aqueous cleavage of the Si-Si bond of SiF-Si across the dimer of a nine-atom cage cut from Si(100) and capped with H (a cluster model of silicon) by water, 3 further explicit waters, in pure water, associative path | ωB97M-V/SMD//B3LYP-D4 (remark: this method missed its lab check) | gas-phase electronic contribution to ΔG‡ at 25 °C: 56.1 kJ mol⁻¹ | continuum solvation contribution to ΔG‡ at 25 °C: -30.3 kJ mol⁻¹ | ΔZPVE term in ΔG‡ (25 °C): 2.5 kJ mol⁻¹ | thermal enthalpy term ΔH‡_therm of the Gibbs energy of activation at 25 °C: -1.6 kJ mol⁻¹ | activation entropy term −TΔS‡ at 25 °C: 50.0 kJ mol⁻¹
As vacancy with 2 added H near the interface of Al<sub>2</sub>O<sub>3</sub> on Ga-terminated GaAs(001), 1.7 Å into the GaAs from interface 1, the upper cation-terminated (001) face of GaAs against Al2O3 | HSE06 (remark: one site in one model) | total spin moment in charge state -3: 0.00 Bohr magnetons
nitrogen interstitial in the subsurface region of Al<sub>3</sub>Ta(110) (Al-terminated), the most weakly bound atom of an adsorbed layer of 4.3 N atoms/nm² (3 per cell), with the others left on the surface, most stable site up to 2.15 Å deep | rev-vdW-DF2 | vibrational wavenumber of N in the frozen host (lowest of its three modes): 377 cm⁻¹ | vibrational wavenumber of N in the frozen host (intermediate mode of three): 529 cm⁻¹ | frozen-host frequency of the hardest of the three vibrational modes of the nitrogen atom: 683 cm⁻¹
protonolysis reaction RuF5(g) + HCOOH(g) → Ru(HCOO)F4(g) + HF(g) | ωB97X-D3(BJ) | entropy of activation at 298 K and 1 bar, quartet pathway, referenced to the separated reactants: -173.5 J/(mol K) | ΔZPE‡ (quartet path, from separated reactants): 1.5 kJ mol⁻¹
a free-standing (001) film of 6 cation layers cut from tetragonal (P42/nmc) HfO2, indexed on a 3.6 × 3.6 × 5.2 Å cell, with 1 × (O replaced by 2 F) on each face per 25 Å² cell | LDA on r2SCAN+rVV10 geometries (remark: not checked against measurements; the film left that phase as it relaxed, and what it became depends on the search) | surface excess energy per unit area, averaged over the top and bottom surfaces and referenced to the crystal and free HF and H<sub>2</sub>O at 0 K: -0.289 J/m^2 | excess energy over the bulk monoclinic (P21/c) polymorph and free HF and H<sub>2</sub>O molecules at 0 K: 38.1 meV per cation
rock salt Al0.75Sc0.25N with Mg on 4.17% of the cation sites and Si on 4.17% of the cation sites, stress-free, one quasi-random Al32Sc12Si2Mg2N48 cell | r2SCAN (remark: not checked against measurements) | cell length a: 4.178 angstrom
gallium zinc oxide (amorphous, 1 Ga per 1 Zn), O atom (neighbours Ga at 1.81 Å (which has 4 O), Zn at 1.87 Å (3 O), Zn at 1.93 Å (4 O); 3.08 Å from the defect) at an O vacancy (charge +2; the missing O was bonded to 3 Ga; nearest metals Ga at 1.8 Å, Ga at 2.2 Å, Ga at 2.5 Å, Zn at 2.9 Å and Zn at 3.8 Å) | LAK on r2SCAN geometries (remark: such values missed their lab check; a learned potential made the glass; includes a lasting rearrangement of the glass) | C_Q(¹⁷O): 4.88 MHz | asymmetry η<sub>Q</sub> of the quadrupole coupling tensor: 0.67
bond-breaking step CH<sub>3</sub>OH* → CH<sub>3</sub>O* + hydrogen adatom on ruthenium (0001) with a preadsorbed CO density of 9.8 nm⁻², 1.02 nm² cell | RPBE//rev-vdW-DF2 (remark: the barrier may be too high, as the path starts above the reactants' lowest state) | activation energy (E<sub>a</sub>) relative to the adsorbed reactant state: 1.12 eV | reverse barrier height, E<sub>b</sub>,rev, from products at infinite separation on the surface: 1.29 eV | ΔE<sub>a</sub>,app (covered − clean), with gas-phase reference states: 0.48 eV
Al(N(CH<sub>3</sub>)<sub>2</sub>)F<sub>2</sub> adsorbed on Al-terminated D0₂₃-ZrAl<sub>3</sub>(110) | rev-vdW-DF2 | maximum Al-F bond length within the adsorbate: 1.86 angstrom
B-doped silica glass with B/Si = 4/15 (simulated as Si<sub>30</sub>B<sub>8</sub>O<sub>72</sub>), reaction B-O + H2 → B-H + H-O of one molecule with one B-O bond, at one 1.38 Å bond picked for a low product, with the attacked B bonded to 3 O, and the leaving O to 2 B at an angle of 130° to the bond, with the molecule beside it, before it reacts | r2SCAN+rVV10 (remark: the glass is a bond-switching model) | atoms-in-molecules (AIM) charge on the B undergoing attack: 2.43 e | Bader effective charge of the departing O atom: -1.63 e | net Bader charge on the reacting molecule's attacking H: 0.00 e | Bader charge q(H) of the transferred atom: 0.01 e
cyclo[C(CHCH3)CHCHCHCH] adsorbed on Al-terminated Ni2Al3(10-11) | rev-vdW-DF2 | change in zero-point vibrational energy (ZPVE) upon adsorption: -0.01 eV | net charge of the adsorbed species by Bader analysis: -1.51 e | ΔΦ upon adsorption (1 adsorbate per 1.21 nm²): -0.27 eV | harmonic ν<sub>max</sub> of the adsorbate: 3125 cm⁻¹
HZO (Pc), aluminum–scandium defect pair (Al<sub>Hf</sub>–Sc<sub>Hf</sub>), polar orthorhombic phase, Hf and Zr in alternate (001) planes, charge -1, spin 1/2, about C1 symmetry, nucleus: Hf with 7 O at 2.03 to 2.31 Å, 4.81 Å from the atom with the most spin | r2SCAN on HSE06 geometries (remark: this charge is never the stable one; the isotropic part lacks core polarization) | isotropic component of the ¹⁷⁷Hf hyperfine tensor: 3.18 MHz | axial part (A∥ − A<sub>iso</sub>)/2 of the ¹⁷⁷Hf hyperfine tensor: 0.58 MHz
non-crystalline Ga<sub>2</sub>O<sub>3</sub>, Ga atom (neighbours O at 1.84, 1.89, 1.91, 1.94 and 2.12 Å; nearest metal Ga at 2.84 Å; 1.95 Å from the defect) at an O vacancy (charge +2; the missing O was bonded to 3 Ga; nearest metals Ga at 1.9 Å, Ga at 1.9 Å, Ga at 2.0 Å, Ga at 3.1 Å and Ga at 3.2 Å) | r2SCAN (remark: such values missed their lab check; a learned potential made the glass) | gallium-71 quadrupolar coupling C_Q: -16.4 MHz | asymmetry η<sub>Q</sub> of the quadrupole coupling tensor: 0.80
bare Nb(110) substrate, ordered monolayer of the thiol C4H10S (R-SH → RS* + ½ H2, R = butyl), 4.34 molecules per nm², 1 per cell | rev-vdW-DF2 (remark: this kind of calculation missed its lab check; such tilts were far too large) | θ<sub>tilt</sub> of the chains (vs surface normal): 43 degrees
zincblende indium phosphide (F-43m), copper substituting for indium, net spin 1 μB at charge -1 and 0 μB at charge -2 | DD-r2SCAN (remark: such barriers missed their lab check, and real ones can be far lower) | classical electron trapping barrier from configuration-coordinate potential energy curves, defect charge -1 before capture: 0.71 eV | Marcus-theory energy barrier to electron capture, initial charge -1: 0.80 eV | Marcus barrier for hole capture in charge state -2: 0.84 eV
supported Mn_3 cluster on 1L SnS<sub>2</sub> (1T polytype), lowest form found, including any reaction with the surface | r2SCAN+rVV10 (remark: this method missed its lab check; it reacts with the surface, and a lower structure may well be missing) | cluster binding energy per atom vs. separated adatoms on the surface (positive = bound): 0.33 eV | binding energy per atom relative to free atoms (positive = bound): 3.62 eV
indium gallium oxide (amorphous, 1 In per 5 Ga), O atom (bonded to 2 In and 2 Ga; 2.61 Å from the defect) at an O vacancy holding one H (charge -1; as H on metal; the missing O was bonded to 4 Ga; nearest metals Ga at 1.4 Å, Ga at 1.8 Å, Ga at 2.3 Å, Ga at 2.5 Å and Ga at 3.3 Å) | HSE06 on r2SCAN geometries (remark: such values missed their lab check; a learned potential made the glass; it may ionize in a larger cell; metals trap two of the electrons, and in HSE06 such forms are almost never as stable as charge +1) | C_Q(¹⁷O): 2.90 MHz
single Al adatom at an Ag-substituted A-type step of Al(111), with every second edge atom replaced by Ag | transition-state theory on RPBE with r2SCAN+rVV10's prefactor (remark: the same calculation in r2SCAN+rVV10 missed its lab check on barriers; the adatom is metastable, as it's lower once it enters or rearranges the surface; the added element's arrangement is assumed) | rate constant k(25 °C) per path for descent of the step by hopping: 750000 s⁻¹ | rate constant k(100 °C) per path for descent of the step by hopping: 1.5e+07 s⁻¹ | rate constant k(250 °C) per path for descent of the step by hopping: 4.6e+08 s⁻¹ | rate constant k(400 °C) per path for descent of the step by hopping: 3e+09 s⁻¹
the reaction Rh(MeCp)(chd)* → Rh(cyclo[C(CH2)CHCHCHCH])(chd)* + H* on Rh(211) precovered with 7.3 CO per nm², 1.78 nm² cell, chd: 1,3-cyclohexadiene | r2SCAN+rVV10//rev-vdW-DF2 (remark: the same calculation in rev-vdW-DF2 missed its lab check on clean surfaces' barriers; the barrier may be too high, as the path starts above the reactants' lowest state; the slab's lower magnetic state isn't used) | activation energy (E<sub>a</sub>) relative to the adsorbed reactant state: 0.32 eV | transition-state energy referenced to the vapor-phase reactant: -2.58 eV | ΔE<sub>a</sub>,app (covered − clean), with gas-phase reference states: 0.69 eV
wurtzite gallium nitride, calcium–manganese defect pair (Ca<sub>Ga</sub>–Mn<sub>Ga</sub>), charge 0, spin 3/2, about Cs symmetry, nucleus: N with 1 Mn at 1.77 Å, 2 Ga at 1.97 Å and 1 Ca at 2.29 Å, 1.77 Å from the atom with the most spin | r2SCAN on HSE06 geometries (remark: in a test radical the isotropic part was over 25% off the all-electron value) | isotropic ¹⁴N hfcc: -2.80 MHz | dipolar hyperfine coupling T of ¹⁴N (A∥ = A<sub>iso</sub> + 2T): -1.34 MHz
gas-phase dissociative ionization e⁻ + V(NtBu)Br3 → VBr3 + NtBu⁺ (rearranged) + 2 e⁻ | ωB97M-V//ωB97X-D3(BJ) (remark: not checked against measurements; the double hybrid and the other functionals disagree) | thermochemical onset at 0 K: 9.51 eV
lone Co adatom at a step of Au(100) whose edge runs along a close-packed row | r2SCAN+rVV10 (remark: this method missed its lab check on barriers) | activation energy for adatom hopping on the upper terrace: 0.914 eV | E<sub>d</sub> for hopping along the lower side of the step edge: 0.579 eV | activation energy for hopping down over the step edge, starting at the upper edge: 1.122 eV | Ehrlich–Schwöbel barrier via hopping (saddle-point energy at the step minus that on the terrace): 0.207 eV | activation energy for step descent via the exchange mechanism, starting at the upper edge: 0.332 eV | Schwoebel barrier for exchange at the step edge (descent saddle less terrace saddle): -0.583 eV
a-SiOCN (11 at.% H, Si<sub>40</sub>O<sub>40</sub>N<sub>18</sub>C<sub>10</sub>H<sub>14</sub> supercell), reaction Si-N + HBr → Si-Br + H-N of one molecule with one Si-N bond, at one 1.73 Å bond picked as typical, with the attacked Si bonded to 3 O and 1 N, and the leaving N to 3 Si at angles of 115° and 122° to the bond, at the transition state | r2SCAN+rVV10 (remark: the glass is a bond-switching model; the highest of 2 saddles) | imag. freq. (rest of host fixed): 768 cm⁻¹ | Si–N distance (attacked atom to leaving atom): 1.96 angstrom | distance from the molecule-derived Br to the attacked Si site: 2.36 angstrom | separation of the migrating hydrogen from the molecule-derived bromine: 3.53 angstrom | distance of the transferred hydrogen atom from the leaving nitrogen atom: 1.38 angstrom
aqueous-phase conversion of [Ga(H<sub>2</sub>O)<sub>6</sub>]³⁺ to [Ga(C<sub>5</sub>H<sub>7</sub>NO<sub>4</sub>)(H<sub>2</sub>O)<sub>3</sub>]⁺ by uptake of C<sub>5</sub>H<sub>7</sub>NO<sub>4</sub>²⁻ and loss of 3 H<sub>2</sub>O, ligand, in any protonation state: L-glutamate | LC-ωPBE-D3(BJ)/SMD//B3LYP-D4 with no outer waters (remark: the same calculation in ωB97M-V/SMD missed its lab check; the method's mean absolute error on like measurements is 10.4 log units) | log10 K<sub>assoc</sub> at T = 25 °C: 33.7